Formula, Space group, expt., Theory, Remark, Formation energy [eV per atom]
In2GaN3, No. 156, -, PET-OMAD-S (machine-learned potential), -, -0.15
B2 NiTi, Pm-3m, "formation enthalpy -15.9 kcal/mol (CsCl type, 298 K)", DFT-LDA, -, -0.38
LaZn2SnAs, P4/nmm, -, DFT (PBEsol), -, -0.50
ZrWB4, P-6m2, -, WC, doubtful: it includes the strain energy of another functional's geometry, -0.53
In2GeSiO7, No. 8, -, PBE+D3, doubtful: it includes the strain energy of another functional's geometry, -1.86
Na2LuAgI6, Fm-3m, -, DFT (PBEsol), -, -1.09
ordered Hg0.5Cd0.5CO3, No. 148, -, DFT (PBE), -, -1.17
MgY2NiCu, No. 65, -, revPBE, -, -0.32